rev-vdW-DF2//r2SCAN+rVV10 gives SiH(NMe2)3 adsorbed on bare Si(100), with buckled dimers (p(2×2)) (undissociated, 0.85 molecules/nm²) (remark: the same calculation in r2SCAN+rVV10 missed its lab check; at best metastable, as a reacted form is lower in r2SCAN+rVV10) a binding energy to the surface (negative if bound) of -1.93 eV.

r2SCAN+rVV10 gives the β-Si₃N₄(0001) surface bearing 6.0 NH₂ and 6.0 NH per nm², with adsorbed NH₃ (undissociated, 0.67 molecules/nm²) (remark: not checked against measurements) a binding energy to the surface (negative if bound) of -0.30 eV.

rev-vdW-DF2 predicts that Si2H6 adsorbed on bare NiSi(010), in the setting Pnma, whose b is the shortest axis (coverage 0.89 per nm², intact) (remark: not checked against measurements; the thin slab distorts; the surface is metastable, as it has a lower form; at best metastable, as a reacted form is lower in r2SCAN+rVV10) has a binding energy to the surface (negative if bound) of -1.57 eV.

ωB97M-V//r2SCAN+rVV10 predicts that TaBr5 adsorbed on hydroxylated α-Al2O3(0001), with 15.3 bridging OH per nm² (coverage 0.73 per nm², intact) (remark: not checked against measurements; at best metastable, as a reacted form is lower in r2SCAN+rVV10; a bond of the surface opens) has a binding energy to the surface (negative if bound) of -1.30 eV.

r2SCAN+rVV10 predicts that iPrOH adsorbed on Si0.5Ge0.5(100)-(2×1), with one H on each dimer atom (undissociated, 0.82 molecules/nm²) (remark: not checked against measurements; one random arrangement of the alloy) has a binding energy to the surface (negative if bound) of -0.37 eV.

rev-vdW-DF2 gives MoOCl₄ on Si-precovered Mo(110) (10.7 Si/nm²) (1.12 nm² surface supercell) (remark: this method missed its lab check on clean surfaces; the surface itself rearranges; an adsorbed state may be short-lived; it may split as it lands; a ligand has nearly left the adsorbed molecule) a ΔE_ads (negative for stable adsorption) of -2.56 eV and an E_ads − E_ads(clean surface), positive if weaker of 3.52 eV.

r2SCAN+rVV10 gives RuCpEt(CO)2 adsorbed on α-cristobalite SiO2(101) with 4.9 single silanols per nm² (coverage 0.61 per nm², intact) (remark: this method missed its lab check) a binding energy to the surface (negative if bound) of -0.78 eV.

ωB97M-V//r2SCAN+rVV10 predicts that HfCl4 adsorbed on bare anatase TiO2(001) (coverage 0.78 per nm², intact) (remark: not checked against measurements; the real surface's reconstruction is left out; a bond of the surface opens) has a binding energy to the surface (negative if bound) of -4.12 eV.

RPBE-D3//r2SCAN+rVV10 gives SiH3(NMe2) adsorbed on bare hexagonal La2O3(0001) (undissociated, 0.83 molecules/nm²) (remark: not checked against measurements) a binding energy to the surface (negative if bound) of -0.84 eV.

rev-vdW-DF2 gives HCN adsorbed on C49 TiSi₂(021) with Si termination (a < c < b setting) (remark: this method missed its lab check) a ΔE_ads (negative for stable adsorption) of -1.96 eV and a ΔE_f (vs. CH₄(g), NH₃(g), H₂(g)) of 1.25 eV.

r2SCAN+rVV10 gives CO adsorbed on bare Ni(111) (coverage 1.20 per nm², intact) (remark: this method missed its lab check) a binding energy to the surface (negative if bound) of -2.03 eV.

rev-vdW-DF2 predicts that SiH(CH₃)₃(ads) on Ru(0001) (remark: this method missed its lab check) has a ΔE_ads (negative for stable adsorption) of -0.42 eV and a ΔE_f (vs. CH₄(g), SiH₄(g), H₂(g)) of 0.26 eV.

rev-vdW-DF2 gives AlCl₃ adsorbed on the clean NiAl(110) surface (undissociated, 1.08 molecules/nm²) (remark: the same calculation in r2SCAN+rVV10 missed its lab check; counts from the monomer, though the vapour can be largely dimers) a binding energy to the surface (negative if bound) of -1.69 eV.

ωB97M-V//r2SCAN+rVV10 predicts that HF on the 2×1 Ge(100) surface, each dimer half SH- and half H-terminated, with the SH ends all on one side of the row (undissociated, 0.78 molecules/nm²) (remark: not checked against measurements) has a binding energy to the surface (negative if bound) of -0.49 eV.

RPA+rSE@PBEsol//r2SCAN+rVV10 predicts that EtSH adsorbed on fluorinated monoclinic HfO2(-111), with 18.3 F per nm² (coverage 0.76 per nm², intact) (remark: not checked against measurements; the surface is metastable, as it has a lower form; a bond of the surface opens) has a binding energy to the surface (negative if bound) of -0.94 eV.

RPBE//rev-vdW-DF2 gives cyclo[CH2CH2CH2CH2CHCH] adsorbed on Al-terminated γ-TiAl(110) (remark: the same calculation in rev-vdW-DF2 missed its lab check) a ΔE_ads (negative for stable adsorption) of 0.13 eV and a formation energy (reference species: CH₄(g), H₂(g)) of 6.15 eV.

RPBE gives CF adsorbate on the clean (111) surface of rhodium (undissociated, 1.01 molecules/nm²) (remark: the same calculation in r2SCAN+rVV10 missed its lab check) a binding energy to the surface (negative if bound) of -4.80 eV.

r2SCAN+rVV10 predicts that B₂H₆ on clean amorphous InGaZnO₄ (undissociated, 0.86 molecules/nm²) (remark: not checked against measurements; one small patch, and a learned potential made the glass; at best metastable, as a reacted form is lower in r2SCAN+rVV10) has a binding energy to the surface (negative if bound) of -0.77 eV.

optB88-vdW//rev-vdW-DF2 gives NH₃ on Si-terminated tetragonal MoSi₂(112) (remark: the same calculation in rev-vdW-DF2 missed its lab check) a ΔE_ads (negative for stable adsorption) of -0.91 eV.

ωB97M-V//r2SCAN+rVV10 predicts that GaCl₃/hydroxylated bixbyite In₂O₃(111), bridging OH density 3.4 nm⁻² (undissociated, 0.56 molecules/nm²) (remark: not checked against measurements; counts from the monomer, though the vapour can be largely dimers) has a binding energy to the surface (negative if bound) of -2.79 eV.